cubic Li$_{2}$CdSn (F$\bar{4}$3m), hole transport by HSE06 + SOC -> Seebeck coefficient at 600 K (doping 1e+18 per cm³) 32 μV/K, Seebeck coefficient at 600 K (doping 1e+19 per cm³) 34 μV/K, Seebeck coefficient at 600 K (doping 1e+20 per cm³) 56 μV/K, Seebeck coefficient at 600 K (doping 1e+21 per cm³) 36 μV/K
orthorhombic Ba$_{5}$As$_{2}$O$_{2}$ (Ima2), hole transport by HSE06 + SOC -> Seebeck coefficient at 600 K (doping 1e+18 per cm³) 671 μV/K, Seebeck coefficient at 600 K (doping 1e+19 per cm³) 473 μV/K, Seebeck coefficient at 600 K (doping 1e+20 per cm³) 276 μV/K, Seebeck coefficient at 600 K (doping 1e+21 per cm³) 91 μV/K
trigonal La$_{2}$O$_{2}$(CN$_{2}$) (lanthanum dioxymonocyanamide) (P$\bar{3}$m1), conduction-band electrons by r2SCAN + SOC -> Seebeck coefficient at 600 K (doping 1e+18 per cm³) -722 μV/K, Seebeck coefficient at 600 K (doping 1e+19 per cm³) -524 μV/K, Seebeck coefficient at 600 K (doping 1e+20 per cm³) -327 μV/K, Seebeck coefficient at 600 K (doping 1e+21 per cm³) -139 μV/K
orthorhombic Ag$_{3}$(NO$_{3}$)$_{2}$(N$_{3}$) (Cmc2$_{1}$), hole transport by r2SCAN + SOC -> Seebeck coefficient at 600 K (doping 1e+18 per cm³) 763 μV/K, Seebeck coefficient at 600 K (doping 1e+19 per cm³) 564 μV/K, Seebeck coefficient at 600 K (doping 1e+20 per cm³) 366 μV/K, Seebeck coefficient at 600 K (doping 1e+21 per cm³) 169 μV/K
monoclinic LiOH·H$_{2}$O (C2/m), hole transport by r2SCAN + SOC -> Seebeck coefficient at 600 K (doping 1e+18 per cm³) 848 μV/K, Seebeck coefficient at 600 K (doping 1e+19 per cm³) 650 μV/K, Seebeck coefficient at 600 K (doping 1e+20 per cm³) 452 μV/K, Seebeck coefficient at 600 K (doping 1e+21 per cm³) 256 μV/K
Ag2MgP2S6 (C2/c), electrons by r2SCAN + SOC -> Seebeck coefficient at 600 K (doping 1e+18 per cm³) -564 μV/K, Seebeck coefficient at 600 K (doping 1e+19 per cm³) -367 μV/K, Seebeck coefficient at 600 K (doping 1e+20 per cm³) -179 μV/K, Seebeck coefficient at 600 K (doping 1e+21 per cm³) -58 μV/K
monoclinic Zn$_{2}$TiF$_{8}$ (C2/m), hole transport by HSE06 + SOC -> Seebeck coefficient at 600 K (doping 1e+18 per cm³) 826 μV/K, Seebeck coefficient at 600 K (doping 1e+19 per cm³) 628 μV/K, Seebeck coefficient at 600 K (doping 1e+20 per cm³) 430 μV/K, Seebeck coefficient at 600 K (doping 1e+21 per cm³) 232 μV/K
monoclinic LaP$_{7}$ (P2$_{1}$/c), conduction-band electrons by HSE06 + SOC -> Seebeck coefficient at 600 K (doping 1e+18 per cm³) -625 μV/K, Seebeck coefficient at 600 K (doping 1e+19 per cm³) -427 μV/K, Seebeck coefficient at 600 K (doping 1e+20 per cm³) -233 μV/K, Seebeck coefficient at 600 K (doping 1e+21 per cm³) -73 μV/K
monoclinic Ba$_{2}$SnTe$_{2}$S$_{2}$ (P2$_{1}$/m), conduction-band electrons by r2SCAN + SOC (remark: The undoped crystal's own electrons and holes change the coefficient by 10 μV/K or more up to 10¹⁸ per cm³ at 900 K, and the second set's often at heavier doping and lower temperature too. Those values hang on the gap, and on giving electrons and holes the same relaxation time. r2SCAN usually makes a gap too narrow. HSE06 gives these bands a gap of 1.30 eV) -> Seebeck coefficient at 600 K (doping 1e+18 per cm³) -522 μV/K, Seebeck coefficient at 600 K (doping 1e+19 per cm³) -326 μV/K, Seebeck coefficient at 600 K (doping 1e+20 per cm³) -153 μV/K, Seebeck coefficient at 600 K (doping 1e+21 per cm³) -63 μV/K
rhombohedral CuSiAsS (R3m), conduction-band electrons by r2SCAN + SOC (remark: The undoped crystal's own electrons and holes change the coefficient by 10 μV/K or more up to 10¹⁹ per cm³ at 600 K and up to 10¹⁹ at 900 K, and the second set's often at heavier doping and lower temperature too. Those values hang on the gap, and on giving electrons and holes the same relaxation time. r2SCAN usually makes a gap too narrow. HSE06 gives these bands a gap of 0.99 eV) -> Seebeck coefficient at 600 K (doping 1e+18 per cm³) -270 μV/K, Seebeck coefficient at 600 K (doping 1e+19 per cm³) -364 μV/K, Seebeck coefficient at 600 K (doping 1e+20 per cm³) -202 μV/K, Seebeck coefficient at 600 K (doping 1e+21 per cm³) -86 μV/K
AlInZnF₆ (Imma), mobile holes (h⁺) by r2SCAN + SOC (remark: The holes are so heavy that they may hop rather than move in bands, which the calculation assumes) -> Seebeck coefficient at 600 K (doping 1e+18 per cm³) 803 μV/K, Seebeck coefficient at 600 K (doping 1e+19 per cm³) 605 μV/K, Seebeck coefficient at 600 K (doping 1e+20 per cm³) 406 μV/K, Seebeck coefficient at 600 K (doping 1e+21 per cm³) 203 μV/K
trigonal As$_{2}$Se$_{3}$ (arsenic triselenide) (P$\bar{3}$m1), conduction-band electrons by r2SCAN + SOC (remark: The undoped crystal's own electrons and holes change the coefficient by 10 μV/K or more up to 10¹⁸ per cm³ at 600 K and up to 10¹⁹ at 900 K, and the second set's often at heavier doping and lower temperature too. Those values hang on the gap, and on giving electrons and holes the same relaxation time. r2SCAN usually makes a gap too narrow. HSE06 gives these bands a gap of 0.83 eV) -> Seebeck coefficient at 600 K (doping 1e+18 per cm³) -509 μV/K, Seebeck coefficient at 600 K (doping 1e+19 per cm³) -344 μV/K, Seebeck coefficient at 600 K (doping 1e+20 per cm³) -172 μV/K, Seebeck coefficient at 600 K (doping 1e+21 per cm³) -85 μV/K